Calculated properties

crystal, space group, case, method, remark, double refraction (ne − no), lab value
rutile ZnF2, P42/mnm, -, PBE, doubtful, 0.035, -
zinc-blende silver monochloride, -, -, PBE+D3(BJ), -, 0.000, -
InAlO3, P63/mmc, at 4.5 GPa, PBEsol, doubtful, -0.053, -
cadmium monosulfide (CdS), "F-43m, no. 216", using the CdSe cell parameters, PBE, -, 0.000, unstrained CdS (P63mc): size of the birefringence = 0.023 (cadmium yellow pigment)